Simulation summary

Within PBE, orthorhombic FeNiB<sub>2</sub> [No. 38] is found to have a volume of 8.0 Å3/atom.
Within HSE06@PBE, Ta substituting for Nb in Ca2Nb2O7 [Fd-3m] (1 in 8) is found to have a theoretical largest spacing between adjacent energy levels near the Fermi level of 3.762 eV and a theoretical energy gap between occupied and unoccupied states of 3.762 eV. Experiment gives undoped Ca2Nb2O7 (phase not stated) a band gap of 4.3 eV (powder).
Within PBEsol, trigonal Na<sub>6</sub>SO<sub>5</sub> [No. 143] is found to have an ε<sub>s</sub> of 7.0.
Within PBE, I substituting for Se (next to 1 Cu and 3 In) in CuInSe2 [R3m] (25% I) is found to have a unit-cell parameter a of 4.119 angstrom, a cell parameter along the c axis of 23.03 angstrom, a doped-site bond distance d<sub>avg</sub>, averaged over the 4 nearest neighbours of 3.119 angstrom and a relative change in mean atomic volume of 10.89 %.
Within SCAN, rhombohedral Si<sub>18</sub>C<sub>17</sub>As [No. 160] is found to have a theoretical largest spacing between adjacent energy levels near the Fermi level of 2.352 eV and a theoretical energy gap between occupied and unoccupied states of 0.000 eV.
A (110) slab of B2 RuAl (film thickness 4.2 Å) was studied in PBEsol, where its N(E) within ~0.2 eV of E<sub>F</sub> equals 1.595 states/eV per atom.
Within revPBE, a (11-20) slab of trigonal CdZn<sub>3</sub>S<sub>2</sub>Se<sub>2</sub> [No. 156] (film thickness 10.0 Å) (remark: doubtful: it includes the strain energy of another functional's geometry) is found to have a surface energy γ of 0.21 J/m².
Within MACE-MPA-0 (machine-learned potential), monoclinic GeHfSiO<sub>6</sub> [No. 3] is found to have a ΔH<sub>f</sub> of -2.72 eV per atom.